Simulation summary

At the RPBE + dilute-defect thermodynamics with r2SCAN vibrations level, W_{Si} in W5Si3 (pentatungsten trisilicide) in I4/mcm, No. 140 (multiplicity 4, site-symmetry group 422) (remark: not checked against measurements) shows a log10 of the equilibrium defect concentration per lattice site at 400 °C in the stoichiometric crystal of -10.9, a log₁₀ of the thermal-equilibrium defect concentration per lattice site at 400 °C for an 0.2 at.% Si excess of -14.3 and a log₁₀ of the thermal-equilibrium defect concentration per lattice site at 400 °C for an 0.2 at.% W excess of -9.6.
According to HSE06 ΔSCF on r2SCAN+rVV10 geometries, an N atom (in C6H18N3Zr; bonded to 2 C and Zr; one of 3 alike) of the adsorbed product of the step O-H* + Zr(NMe2)4 → O-Zr(NMe2)3* + HNMe2 on low-cristobalite SiO2 (101) facet terminated by single silanols at 4.9/nm² (adsorbed at an areal density of 0.61/nm²) (remark: not checked against measurements; the product may have lower forms) has a N 1s core-electron binding energy shift (ΔCEBE) from N attached to 2 C and one Zr in gaseous Zr(N(CH3)2)4 of 0.28 eV.
According to PBE0-D3(BJ)//ωB97X-D3(BJ), the SiCl(OH)2⁺ + OH⁻ channel in the electron-impact ion-pair dissociation of gas-phase SiCl(OH)3 (remark: not checked against measurements) has a thermochemical reaction threshold ΔE(0 K) of 11.18 eV.
According to LDA, Li-B co-doped wurtzite ZnO with 8.33% Li and 8.33% B on the cation sites (fully relaxed, single Zn40Li4B4O48 SQS, single domain) (remark: the same calculation in r2SCAN+rVV10 missed its lab check) has a piezoelectric charge constant d33 of 12.2 pm/V, a piezoelectric charge constant d31 of -5.6 pm/V, a piezoelectric charge constant d15 of -12.0 pm/V and a d33,f (clamped film, along c) of 7.09 pm/V.